Calculated properties

| Compound | Space group | System | Theory | Remark | ΔE_sub [eV] |
|---|---|---|---|---|---|
| In5P2AsSb2 | Cm | Si substituting for P, 1 in 6 | BEEF-vdW | doubtful: it includes the strain energy of another functional's geometry | 1.30 |
| AuSrSi | P-6m2, No. 187 | Cd substitutional on Au, 1 in every 8 substituted | PET-OMat-S (machine-learned potential) | - | 0.96 |
| Sn7Ge7Si2 | P3m1 | Ga substituting for Ge (site 3 of 7), 1 in 21 | PBEsol | - | 0.08 |
| arsenic trioxide | - | Ge substitutional on As (site 2 of 2) in a sheet, 1 in every 8 substituted | LDA | doubtful: it includes the strain energy of another functional's geometry | 0.58 |
| Hg2OCl | P-1 | Cd substituting for Hg (2-fold site), 1 in 16 | PBEsol | - | -0.91 |
| RuLa3 | Pnma, No. 62 | Os substitutional on Ru, 1 in every 8 substituted | AM05 | doubtful: it includes the strain energy of another functional's geometry | 0.42 |
| In3AuMg12 | P4/mmm, No. 123 | Pb substitutional on In (site 1 of 2), 1 in every 6 substituted | r2SCAN+SOC | - | 0.08 |
| AlGaSrS4 | P4/nbm, No. 125 | Sn substitutional on Al, 1 in every 4 substituted | r2SCAN+rVV10 | - | 3.74 |